Simulation summary

Task: estimate the DFT (PBE) result for C_N (site 3 of 4) in GeMg₂N₄Si in Pc, No. 7 (1 of 16 replaced).
Answer: lattice constant a 5.174 Å, lattice constant b 5.426 Å, lattice constant c 8.366 Å, mean distance from the doped site to its 4 nearest neighbours 2.019 Å and change in volume per atom 1.177 %